First-principles data

## titanium molybdenum germanide TiMoGe₂ (P-6m2, No. 187), (010) slab, 9.1 Å slab
DFT (PBE) results
average nearest-neighbor distance: 2.589 angstrom
film thickness measured between the outermost atomic centers: 7.761 angstrom
closest atom–atom distance: 2.480 angstrom

## RuAsP(100) (Pmn2₁, No. 31), 5.8 Å slab
DFT (PBEsol) results
average nearest-neighbor distance: 2.300 angstrom
film thickness measured between the outermost atomic centers: 4.345 angstrom
closest atom–atom distance: 2.246 angstrom